First-principles data

Calculations on a pair made of a fluorine interstitial and a substitutional gallium atom in diamond-cubic germanium (Fd-3m) (measured lattice, 0 charge state, C1 (approximately Cs) symmetry) with RPBE yield a bond length F-Ge (at the defect, 64-site cell, one k-point) of 1.905 Å.